Calculated properties

CoN (F-43m) by SevenNet-0 (machine-learned potential) → formation energy from the elements 0.1 eV per atom
FePtNiCu (I-4m2, tetragonal) by MS1 → formation energy from the elements -0.2 eV per atom
ScHf2As (Cmcm) by DFT-PBEsol → formation energy from the elements -0.7 eV per atom
Al2SbAs (P-421m, tetragonal), superlattice with a 2 + 2 repeat by DFT-HSE06 → formation energy from the elements -0.4 eV per atom